Task: estimate the EV93 result for B1 C4 Cu1 N4 [P-43m, cubic] (-4.5% uniaxial strain along [001]).
Answer: mean clamped-ion dielectric constant 3.187, orientationally averaged refractive index in the long-wavelength limit 1.785 and optical anisotropy Δn (n_e − n_o) -0.051

Q: What does DFT-PBEsol give for O6 Pb1 Ra1 S1 [P312, trigonal]?
A: The CBM effective mass is 0.40 mₑ.

Experimentally, Sr3SnO (Pm-3m) has a density of 4.78 g/cm³ (perovskite type) and a = 5.12 Å (perovskite type, X-ray diffraction).
Task: estimate the DFT-r2SCAN result for antiperovskite Sr₃SnO.
Answer: density ρ 4.843 g/cm³, nearest-neighbor distance averaged over all atoms 2.786 Å, unit-cell edge length a 5.147 Å and mean bond length between the Sn site and its 12 nearest neighbours 3.639 Å

Task: estimate the PBEsol+SOC result for CsKS [F-43m] (remark: doubtful).
Answer: directional harmonic mean hole mass ⟨1/m_h*⟩⁻¹ 2.422 mₑ

Task: estimate the optB88-vdW result for Cd3 Mg2 Se4 Te2 Zn1 [P1, triclinic] (remark: doubtful: it includes the strain energy of another functional's geometry).
Answer: ΔH_f -0.8 eV/atom

Q: What does DFT-PBEsol give for Fe2RuIn3 [P4/mmm]?
A: The ΔH_f is 0.2 eV/atom.

Q: What does BEEF-vdW give for C1 N1 Nb2 Zr2 [P3m1, trigonal]?
A: The V/N is 15 Å³ per atom.

Task: estimate the DFT-PBEsol result for Ba2 S2 Te2 Zr1 [I4/mmm, tetragonal].
Answer: V/N 31 Å³ per atom